Computed values

| Compound | Case | Functional | Remark | Result |
|---|---|---|---|---|
| non-defect Al-O bond near the interface of a-Al2O3 covered by a-HfO2 | 0.3 Å into the amorphous Al2O3 from interface 2, total charge 0, reaction: Al-O + H2O → Al-OH + H-O | RPBE | one path at one site in one model; not checked against measurements | ΔEIS vs. neutral site + H2O(g) 0.96 eV; ΔETS vs. neutral site + H2O(g) 2.02 eV; final-state energy on the reaction path, measured from the unreacted neutral site and isolated H2O 1.92 eV |
| non-defect Si-O bond near the interface of a-InGaZnO4 covered by a-SiO2 | 0.1 Å into the amorphous InGaZnO4 from interface 2, total charge 0, reaction: Si-O + H2O → Si-OH + H-O | r2SCAN+rVV10 | one path at one site in one model; not checked against measurements | ΔEIS vs. neutral site + H2O(g) -0.03 eV; ΔETS vs. neutral site + H2O(g) 1.53 eV |
| normal Si–Si bond in the vicinity of the Si0.75Ge0.25(001)/SiO2 interface (Si0.75Ge0.25 at the in-plane lattice constant of Si) | 1.6 Å into the Si0.75Ge0.25 from interface 1, total charge 0, reaction: among the atoms of Si-Si + H2O, a step that breaks Si-Si and O-H and forms Si-O, Si-H and Si-O | r2SCAN+rVV10 | one path at one site in one model; not checked against measurements | ΔEIS vs. neutral site + H2O(g) -0.48 eV; final-state energy on the reaction path, measured from the unreacted neutral site and isolated H2O -0.22 eV |
| regular Hf-O bond near the interface of HfO2/nitrided SiO2 on Si(001) | 1.1 Å into the amorphous SiO2 from interface 2, the first interface of SiO2 with HfO2, total charge 0, reaction: Hf-O + H2O → Hf-OH + H-O | HSE06 hybrid DFT | one path at one site in one model; not checked against measurements | ΔEIS vs. neutral site + H2O(g) -0.15 eV |
| regular Si-N bond near the interface of nitrided SiO2 on Si(001) | 1.5 Å into the amorphous SiO2 from interface 1, total charge 0, reaction: Si-N + H2O → Si-OH + H-N | r2SCAN meta-GGA | one path at one site in one model; not checked against measurements | ΔEIS vs. neutral site + H2O(g) 0.54 eV; ΔETS vs. neutral site + H2O(g) 1.71 eV; final-state energy on the reaction path, measured from the unreacted neutral site and isolated H2O 0.74 eV |
| O-vacancy defect near the SiO2–4H-SiC(11-20) interface | 0.0 Å into the amorphous SiO2 from interface 1, total charge 0, reaction: Si-Si + H2O → Si-OH + H-Si | HISS | one path at one site in one model; an end point may not be fully relaxed; may include a change elsewhere in the stack; the path dips below its start; not checked against measurements | ΔEIS vs. neutral site + H2O(g) 0.44 eV |
| intact Ge–Ge bond close to the GeO2/Ge(001) interface | 1.1 Å into the Ge from interface 1, total charge 0, reaction: Ge-Ge + H2O → Ge-OH + H-Ge | r2SCAN+rVV10 | one path at one site in one model; an end point may not be fully relaxed; not checked against measurements | ΔEIS vs. neutral site + H2O(g) -0.38 eV; ΔETS vs. neutral site + H2O(g) 2.11 eV; final-state energy on the reaction path, measured from the unreacted neutral site and isolated H2O 1.14 eV |
| defect-free Al–O bond near the amorphous Al2O3/bixbyite In2O3(001) heterointerface | 0.4 Å into the amorphous Al2O3 from interface 1, total charge 0, reaction: Al-O + H2O → Al-OH + H-O | r2SCAN meta-GGA | one path at one site in one model; the bonds that change differ from those named; not checked against measurements | ΔEIS vs. neutral site + H2O(g) 0.09 eV; ΔETS vs. neutral site + H2O(g) 1.34 eV; final-state energy on the reaction path, measured from the unreacted neutral site and isolated H2O 0.40 eV |
| non-defect Si-O bond near the interface of a-SiO2 covered by a-HfO2 | 1.3 Å into the amorphous SiO2 from interface 1, total charge 0, reaction: Si-O + H2O → Si-OH + H-O | r2SCAN meta-GGA | one path at one site in one model; not checked against measurements | ΔEIS vs. neutral site + H2O(g) -0.34 eV; ΔETS vs. neutral site + H2O(g) 3.21 eV; final-state energy on the reaction path, measured from the unreacted neutral site and isolated H2O 2.23 eV |
| a regular Hf-O bond near the interface of amorphous HfO2 on amorphous In2O3 | 2.0 Å into the amorphous HfO2 from interface 1, total charge 0, reaction: Hf-O + H2O → Hf-OH + H-O | HSE06 hybrid DFT | one path at one site in one model; the bonds that change differ from those named; may include a change elsewhere in the stack; not checked against measurements | ΔEIS vs. neutral site + H2O(g) 0.12 eV; ΔETS vs. neutral site + H2O(g) 1.52 eV; final-state energy on the reaction path, measured from the unreacted neutral site and isolated H2O 0.14 eV |
| near-interfacial oxygen vacancy in the Si4O5N2/Si(001) system | 4.7 Å into the amorphous Si4O5N2 from interface 1, total charge 0, reaction: among the atoms of Si-Si + H2O, a step that breaks O-H and forms Si-H | r2SCAN meta-GGA | one path at one site in one model; may include a change elsewhere in the stack; not checked against measurements | ΔEIS vs. neutral site + H2O(g) -0.05 eV; final-state energy on the reaction path, measured from the unreacted neutral site and isolated H2O -3.40 eV |